GaS/SnS bilayer by r²SCAN+rVV10 with HSE06 band edges (remark: this method failed a lab check: barrier for holes) => hole barrier from the lower sheet into the upper 1.74 eV